Simulation summary

compound; space group; method; remark; total magnetic moment per atom [μ_B/atom]
PtGe3; No. 204; r²SCAN; -; 0.00
Mg6As; No. 6; r²SCAN; -; 0.00
Ni2RhIn; F-43m; r²SCAN; -; 0.28
Re2Cu3O10; No. 166; r²SCAN+U; the magnetic order is undecided; 0.07
C16H8N4Se; No. 4; r²SCAN+D4; -; 0.00
ZrMnGeN3; No. 186; r²SCAN; -; 0.00
PdNi4Co3; No. 166; r²SCAN; -; 1.11
NbCuO4; No. 11; r²SCAN; -; 0.33